Computed values

compound; space group; functional; result
TmNiSi2; Cmcm, #63; DFT-r2SCAN; "stiffness coefficient c44 92.7 GPa; stiffness coefficient c55 76.7 GPa; stiffness coefficient c66 79.5 GPa"
SrAg2SnSe3S; P1, #1; r2SCAN+rVV10; "average partial charge on silver by Bader partitioning 0.31 e; average partial charge on strontium by Bader partitioning 1.58 e; average partial charge on tin by Bader partitioning 1.35 e; average partial charge on selenium by Bader partitioning -0.86 e; average partial charge on sulfur by Bader partitioning -0.98 e"
WFeRhIr; I-4m2, #119; DFT-r2SCAN; "spontaneous magnetization 0.58 T; P(EF) -24 %"
Na2SnGeO4; Pmn21, #31; DFT-r2SCAN; electron effective mass 0.68 mₑ
LaEuPt2; Amm2, #38; DFT-r2SCAN; "spontaneous magnetization 0.83 T; P(EF) 34 %"
Na3Y3PaS8; R-3m, #166; DFT-r2SCAN; ΔHf -2.08 eV per atom
CoRh2; Cm, #8; DFT-r2SCAN; "shear modulus μ 111 GPa; Young's modulus (Y) 289 GPa; ν 0.30; density 11.2 g/cm³; hydrostatic bulk modulus 242 GPa; A^U 0.10"
TaFe9Al2; P4/mmm; DFT-r2SCAN; "ħω_p 2.93 eV; rms Fermi velocity ⟨v_F²⟩^(1/2) 3.32 ×10⁵ m/s; ρλ 21.6 ×10⁻¹⁶ Ω m²; minimum plasma frequency 2.38 eV; maximum plasma frequency 3.17 eV; ρλ product along the best axis 18.6 ×10⁻¹⁶ Ω m²"
CaZnZr2N4; Cmcm, #63; DFT-r2SCAN; "EFG tensor eigenvalue Vzz for Ca 2.43 ×10²¹ V/m²; electric field gradient asymmetry η at the calcium nucleus 0.07; abs(CQ) for Ca 2.40 MHz; highest-frequency Ca NQR line 0.513 MHz; EFG tensor eigenvalue Vzz for Zn -1.61 ×10²¹ V/m²; electric field gradient asymmetry η at the zinc nucleus 0.69"
Mn3CrSn2(PO4)6; P1, #1; r2SCAN+U; ΔHf -2.27 eV per atom
Ti4NbC3N2; R-3m, #166; DFT-r2SCAN; "interband ε2 at 3 eV 9.1; interband ε2 at 5 eV 11"
CaNd2S2F4; I4/mmm; DFT-r2SCAN; electron effective mass 0.45 mₑ
Sc4Bi3Sb; P2/c, #13; r2SCAN+rVV10; "ħω_p 2.45 eV; rms Fermi velocity ⟨v_F²⟩^(1/2) 6.28 ×10⁵ m/s; ρλ 53.6 ×10⁻¹⁶ Ω m²; minimum plasma frequency 2.39 eV; maximum plasma frequency 2.56 eV; ρλ product along the best axis 49.4 ×10⁻¹⁶ Ω m²"
LaScGa2; Fm-3m; DFT-r2SCAN; "ħω_p 4.20 eV; rms Fermi velocity ⟨v_F²⟩^(1/2) 5.82 ×10⁵ m/s; ρλ 18.0 ×10⁻¹⁶ Ω m²"
BaSnSi2O6; Cmcm; r2SCAN shifted to the HSE06 gap; "absorption threshold for vertical transitions at α = 1 μm⁻¹ 4.99 eV; calculated E_onset − Eg 0.34 eV; absorption threshold for vertical transitions at α = 10 μm⁻¹ 5.00 eV; coefficient of direct absorption for 589 nm light 0.00 per μm; limiting efficiency of a 0.5-micrometre-thick solar cell based on the direct absorption spectrum 0.0 %"
PbAl2O4; Ama2; DFT-r2SCAN; "average QTAIM atomic volume of Pb 24.0 Å^3; average QTAIM atomic volume of Al 3.5 Å^3; average QTAIM atomic volume of O 17.1 Å^3"
K2LiCdF6; Fm-3m, #225; DFT-r2SCAN; ΔHf -2.58 eV per atom
cubic CsAuCl3; -; r2SCAN+rVV10; "ε1 at 633 nm -0.52; ε″(633 nm) 0.63"
Rh3IrPt4; C2/m, #12; DFT-r2SCAN; ρ × λ (worst axis) 4.83 ×10⁻¹⁶ Ω m²
MgNiAl; Imma, #74; DFT-r2SCAN; ρ × λ (worst axis) 24.0 ×10⁻¹⁶ Ω m²
Mg12Zn6Ga; R-3, #148; DFT-r2SCAN; calculated VBM–CBM gap 0.00 eV
TiTa2Rh9; P4/mmm, #123; DFT-r2SCAN; "minimum Rh–Rh interatomic distance 2.71 angstrom; closest Ta–Rh contact distance 2.71 angstrom; closest Ti–Rh contact distance 2.71 angstrom"
Tl4BiSc3Te8; R-3m, #166; r2SCAN+rVV10; "6s-projected electron count per Tl site in the occupied bands 1.9; Tl 6s-band center vs. VBM (occupied states) -5.74 eV; 6p-projected electron count per Tl site in the occupied bands 1.1; 6s-projected electron count per Bi site in the occupied bands 2.0; Bi 6s-band center vs. VBM (occupied states) -11.59 eV; 6p-projected electron count per Bi site in the occupied bands 2.5"
Fe2Ge; I4/mmm; DFT-r2SCAN; "spontaneous magnetization 1.60 T; P(EF) -50 %"